Computed values

the study of doping limits (r2SCAN, against HSE06's band edges) predicts that ZnAl2GeN4 (space group I-42m) has an E_CBM − E_pin for n-type doping of 1.15 eV and a p-type dopability limit above the valence band edge of 2.06 eV.